First-principles data

The ligand transfer F* + HCl → Cl* + HF, which hands Cl to the added Hf atom (originally bonded to 6 F) on HfF4(100) with one added HfF4 unit (1.52 nm² cell) was studied in HSE06-D3(BJ)//r2SCAN+rVV10 (remark: r2SCAN+rVV10 missed its lab check on barriers; a more strongly bound state lies off this path), where its largest cumulative energy rise from any state to a later one on the reaction and desorption pathway equals 0.75 eV.
Within r2SCAN+rVV10 on rescaled rev-vdW-DF2 geometries, penetration of atomic sulfur into the aluminum-terminated (110) surface of Al3Ti (1.4 S atoms/nm², from the most stable surface site to the most stable site 2.15–5 Å below the surface) (remark: not checked against measurements; the saddle leads to a state with a displaced host atom) is found to have an overall barrier height excluding zero-point energy of 5.24 eV.
The etch step *RuO3 + *O → RuO4(g) (the Ru is an adatom, and takes O from the terrace) on Ru(0001) with a terrace O density of 4.0 per nm² (cell area 1.01 nm²) was studied in rev-vdW-DF2//r2SCAN+rVV10 (remark: not checked against measurements; a lower path may exist; other bonds change too; the saddle may be that of another motion), where its largest cumulative energy rise from any state to a later one on the reaction and desorption pathway equals 4.52 eV.
Within r2SCAN+rVV10 on rescaled rev-vdW-DF2 geometries, inward diffusion of Cl at the Si-terminated TaSi2(10-12) surface (1.0 Cl atoms/nm², from its most stable site on the surface to that up to 2.15 Å deep) (remark: not checked against measurements; a host atom moved far off its site; the saddle leads to a state with a displaced host atom) is found to have an overall barrier height excluding zero-point energy of 7.30 eV.
O diffusion from a deeper to a shallower site at Si/Ti-terminated Ti5Si3(0001) (O coverage 4.2 atoms/nm² (2 per cell), most weakly bound atom moving from its most stable subsurface site (depth ≤ 2.15 Å) to its most stable surface site, the rest staying adsorbed) was studied in r2SCAN+rVV10 on rescaled rev-vdW-DF2 geometries (remark: not checked against measurements; the slab may have a lower magnetic state; the saddle leads to a state with another adatom moved), where its overall barrier height excluding zero-point energy equals 2.83 eV.
sulfur diffusion from below toward the Nb(110) surface (S coverage 1.6 nm⁻², lowest-energy subsurface site (depth ≤ 2.15 Å) → lowest-energy adsorption site) was studied in r2SCAN+rVV10 on rescaled rev-vdW-DF2 geometries (remark: not checked against measurements; a host atom moved far off its site), where its overall barrier height excluding zero-point energy equals 0.24 eV.
The reaction O-TiCl3* + H2O → O-TiCl2(OH)* + HCl (co-reactant's ligand exchange; following O-H* + TiCl4 → O-TiCl3* + HCl; the grafted Ti is bonded to two O of the surface) on hydroxylated monoclinic HfO2(-111), with 2.3 terminal OH and 2.3 bridging OH per nm² (1.31 nm² cell) was studied in r2SCAN+rVV10 (remark: this method missed its lab check on barriers; a higher saddle may lie on the way; the barrier may be largely the molecule's release from another site; the path ends above the lowest product, and the step's own rise may be far lower; the products lie above the transition state; the saddle covers only part of the step), where its overall barrier Eb (biggest climb from any state to a downstream state, up to and including desorption) equals 1.79 eV.
Within rev-vdW-DF2//r2SCAN+rVV10, the ligand transfer Cl* + Sn(acac)2 → acac* + SnCl(acac), which hands acac to a top La atom (originally bonded to 8 Cl) on (10-10) LaCl3 (cell area 1.96 nm²) (remark: r2SCAN+rVV10 missed its lab check on barriers; a more strongly bound state lies off this path) is found to have a largest cumulative energy rise from any state to a later one on the reaction and desorption pathway of 0.80 eV.
The reaction O-H* + In(NMe2)3 → O-In(NMe2)2* + HNMe2 (first ligand exchange) on α-cristobalite SiO2(101) slab with 4.9 single Si–OH groups per square nanometer of surface (simulation cell of area 1.63 nm²) was studied in rev-vdW-DF2//r2SCAN+rVV10 (remark: r2SCAN+rVV10 missed its lab check on barriers; no saddle was found; other bonds change too), where its overall barrier Eb (biggest climb from any state to a downstream state, up to and including desorption) equals 0.92 eV.
Within BEEF-vdW on rescaled rev-vdW-DF2 geometries, bulkward diffusion of H at tetragonal-phase MoSi2(110) (Mo/Si termination) (1.9 H atoms per nm², from the lowest-energy adsorption site to the lowest-energy subsurface site at depth ≤ 2.15 Å) (remark: not checked against measurements) is found to have an overall barrier height excluding zero-point energy of 1.38 eV.
Within r2SCAN+rVV10 on rescaled rev-vdW-DF2 geometries, fluorine diffusion from below toward the Mo(111) surface (F coverage 1.9 nm⁻², lowest-energy subsurface site (depth ≤ 2.15 Å) → lowest-energy adsorption site) (remark: not checked against measurements) is found to have an overall barrier height excluding zero-point energy of 0.94 eV.
The ligand transfer F* + TiCl4 → Cl* + TiFCl3, which hands Cl to a top Ga atom (originally bonded to 3 F and 2 O; already with 2 Cl in place of as many F) on β-Ga2O3(010) slab with a fluorinated surface holding 11.6 F per nm² (cell area 1.37 nm²) was studied in HSE06-D3(BJ)//r2SCAN+rVV10 (remark: r2SCAN+rVV10 missed its lab check on barriers; a higher saddle may lie on the way; a more strongly bound state lies off this path; no saddle was found; the ligand ends on another atom; the surface is metastable, as it has a lower form), where its largest cumulative energy rise from any state to a later one on the reaction and desorption pathway equals 0.78 eV.